First-principles data

## Cu₅Pt₆Zr [Cmmm]
DFT-r2SCAN results
volume: 14 Å³/atom

## C₂FeY [Cc]
DFT-r2SCAN results
volume: 12 Å³/atom